| crystal | space group | system | method | remark | result | observed |
|---|---|---|---|---|---|---|
| MgCd4S4Se | R3m, rhombohedral | - | r²SCAN | - | lowest zone-center optical phonon frequency (negative if imaginary) 28.07 cm-1 | - |
| lead dioxide | I4/m, tetragonal | - | SOGGA | - | heat of formation -0.8 eV/atom | PbO2 (P42/mnm): formation enthalpy = -65 kcal/mol (291 K) |
| Mo2BGe | P63/mmc | - | r²SCAN | - | N(E) within ~0.2 eV of E_F 0.415 states/eV per atom | - |
| CuHgInTe2S | P1 | - | r²SCAN | - | heat of formation -0.4 eV/atom | - |
| Sr2LuPO6 | Fm-3m | started as C2/m | GGA-PBEsol | - | low-frequency dielectric constant 21 | - |
| BN | P-6m2 | at 4.5 GPa | rev-vdW-DF2 | - | lowest zone-center optical phonon frequency (negative if imaginary) 74.79 cm-1 | - |
| LiAuPbTe2 | P2/c | - | N12 | doubtful: it includes the strain energy of another functional's geometry | heat of formation -0.4 eV/atom | - |
| Ga2Na2O2SSe | Pm, monoclinic | - | LDA | doubtful: it includes the strain energy of another functional's geometry | heat of formation -1.5 eV/atom | - |